Calculated properties

With DD-r2SCAN + one-dimensional multiphonon theory with HSE06 coupling, we obtain for Sr on Hf's site next to interstitial H in monoclinic HfO2 [P21/c] (net spin 0 μB at charge +1 and 1 μB at charge 0) (remark: one charge is never the lowest (negative U); the host also self-traps holes; from an extrapolated curve; other routes probably dominate; such values missed their lab check badly, and real capture can be far faster) a direct multiphonon capture cross-section at 300 K (hole capture at charge 0) of 1.4e-22 cm².